Simulation summary

rev-vdW-DF2 gives the splitting of surface-bound Pt(CO) into one platinum adatom and adsorbed CO on the silicon-terminated (011) face of PtSi (unit-cell edges b < a < c) a Pt-C bond length in the transition state (breaking bond) of 2.82 Å, a TS imaginary mode frequency with a frozen slab (absolute value) of 52 cm^-1, a Q_ads^TS (Bader, net) of -1.20 e and a ΔZPE‡ (forward) of -0.04 eV.